When the band of the Si-O stretch of O bonded to Hf and Si (mixed with the Hf-O stretch of O bonded to Hf and Si; one mode per cell) at the reacting site after the step O-HfCl3* + MeOH → O-HfCl2(OMe)* + HCl (earlier: HfCl4 binds at O-H and loses Cl as HCl) on (101) surface of α-cristobalite SiO2 with 4.9 Q³ silanols/nm² (1.6 nm² surface cell) is calculated with rev-vdW-DF2 (remark: such values missed their lab check in r2SCAN+rVV10; the product may have lower forms), the harmonic wavenumber is 1004 cm-1.
When grain boundary diffusion of Si along the Σ3(111)[1-10] symmetric tilt boundary of fcc Rh is calculated with DFT (r2SCAN) (remark: this method missed its lab check), the activation energy including any defect formation (along [1-10]) is 2.59 eV, the activation energy including any defect formation (along [11-2]) is 2.59 eV, the activation energy in the easiest direction minus the bulk's is -0.26 eV and the activation energy in the easiest direction minus the bulk's, plus the segregation energy is -0.33 eV.
We ran optB88-vdW//rev-vdW-DF2 on the reaction O3* → O2* + O* on Ir(211) precovered with 9.1 O per nm² (1.09 nm² cell) (remark: the same calculation in rev-vdW-DF2 missed its lab check on clean surfaces' barriers; the layer rearranges into a higher form than its reference, and a lower one may exist; an adsorbed state may be short-lived; it may split as it lands; the layer has a lower arrangement that the search missed; the search may have missed a lower arrangement of the layer; no saddle, as the path falls straight to the products) and found that its energy of the proposed path's top above the adsorbed reactant is 0.18 eV.
We ran rev-vdW-DF2//r2SCAN+rVV10 on the reaction Hf(C2H5)3* + F* + Zn(C2H5)2(g) → Hf(C2H5)4* + ZnF(C2H5)(g) at a top Hf atom (originally bonded to 6 F; already out on the surface, 6.3 Å from its lattice site) on surface-fluorinated monoclinic HfO2(-111) (F coverage: 18.3 atoms/nm²) (with surface reconstruction, 1.31 nm² surface cell) (remark: not checked against measurements; includes a rearrangement of the surface; the surface has many rebuilt forms, and lower ones may exist; the surface is metastable, as it has a lower form) and found that its reaction energy of the ligand's uptake is 1.79 eV.